First-principles data

According to PET-OMAD-S (machine-learned potential), HfNbSi4Ti2 [Pmmm, orthorhombic] has an atomic volume of 15.3 Å3/atom. At the PBE level, Ni2GaSn3 [Fd-3m] shows a lattice constant a of 12.18 angstrom. According to PBEsol, Ga3In5Te8 [C2, monoclinic] (+0.8% biaxial strain in the (100) plane) has a strain energy Es of 0.487 meV/atom and an average in-plane stress (σxx + σyy)/2 (tensile > 0) of 0.459 GPa. According to GFN1-xTB (tight binding), CuLiS8Ti4 [F-43m, cubic] (+2% uniaxial strain along [111], other dimensions held) has an electronic DOS in a window of about ±0.4 eV centered on the Fermi energy of 0.928 states/eV per atom, a strain energy Es of 2.579 meV/atom and a uniaxial stress σ (positive in tension) of 2.167 GPa.